1. LaRh4Zn8 [I4/mmm]: r2SCAN permittivity at 633 nm (ε1) -3.5, permittivity at 633 nm (ε2) 13
2. RhY2Sb [P21/m, #11]: r2SCAN resistivity times mean free path along worst axis 149 ×10⁻¹⁶ Ω m²
3. TaInS2 [P63/mmc, #194]: r2SCAN colour CIELAB (L*) 65, colour CIELAB (a*) 7, colour CIELAB (b*) 7, colour CIELAB (C*) 10
4. RbCl [Pm-3m, #221]: r2SCAN+rVV10 energy above hull 0.0 meV/atom, cohesive energy 3.35 eV/atom, density 3.42 g/cm³ [lab value: RbCl (Fm-3m): cohesive energy = 639 kJ/mol (heats of formation); RbCl (NaCl type, Fm-3m): density = 2.76 g/cm³]
5. InIr2Ca2 [Immm, #71]: r2SCAN nearest neighbours (Ir–Ir) 2.49 Å, nearest neighbours (Ir–In) 2.72 Å, nearest neighbours (Ca–Ir) 3.06 Å
6. RaCoS2O8 [P-1, #2]: r2SCAN+U mean Bader charge (Ra) 1.76 e, mean Bader charge (Co) 1.54 e, mean Bader charge (S) 4.09 e, mean Bader charge (O) -1.44 e
7. SnLi2Cs3I9 [P-3m1, #164]: r2SCAN+rVV10 nearest neighbours (Li–I) 2.65 Å, nearest neighbours (Sn–I) 2.88 Å, nearest neighbours (Cs–I) 4.04 Å
8. Rh2MgCa2 [Immm, #71]: r2SCAN energy of formation -0.4 eV per atom